Calculated properties

r²SCAN predicts that TaNbW2Mo8 (P-1) (+2.4% biaxial strain in the (100) plane) (remark: doubtful) has an elastic strain energy of 23.57 meV/atom.